Computed values

unsupported (111) nanosheet comprising 5 cationic layers of orthorhombic Pbcn-HfO2, indexed on a 4.9 × 5.7 × 5.2 Å cell, with 2 × (O replaced by NH) on each face per 48 Å² cell
functional: r2SCAN+rVV10
remark: not checked against measurements; it may have no barrier to the lower form; sensitive to the arrangement of H; only metastable
effective coordination number (ECN) in cation layer 1, counting from the face with higher E_vac: 4.8
effective coordination number (ECN) in cation layer 2, counting from the face with higher E_vac: 5.9
effective coordination number (ECN) in cation layer 3, counting from the face with higher E_vac: 5.9
effective coordination number (ECN) in cation layer 4, counting from the face with higher E_vac: 5.8
effective coordination number (ECN) in cation layer 5, counting from the face with higher E_vac: 5.5

polar o-phase (Pca21) ZrO2 (111) film with 5 layers of metal ions and vacuum on both sides, polar axis c, with 1 H2O taken up on each face and 1 × (H⁺ taken off on the positive face and H⁺ added on the negative face) per 46 Å² cell
functional: r2SCAN+rVV10
remark: not checked against measurements
ECN of cation layer 1 from the P+ surface: 6.0
ECN of cation layer 2 from the P+ surface: 6.7
ECN of cation layer 3 from the P+ surface: 6.8
ECN of cation layer 4 from the P+ surface: 6.6
ECN of cation layer 5 from the P+ surface: 6.3

polar o-phase (Pca21) Hf0.5Zr0.5O2 (011) film with 8 layers of metal ions and vacuum on both sides, polar axis c, Hf and Zr in alternate planes, in-plane lattice relaxed, with areas as cut, with 1 × (OH⁻ added on the positive face and H⁺ added on the negative face) per 37 Å² cell
functional: r2SCAN+rVV10
remark: not checked against measurements
ECN of cation layer 1 from the P+ surface: 5.6
ECN of cation layer 2 from the P+ surface: 6.5
ECN of cation layer 3 from the P+ surface: 6.8
ECN of cation layer 4 from the P+ surface: 6.7
ECN of cation layer 5 from the P+ surface: 6.7
ECN of cation layer 6 from the P+ surface: 6.7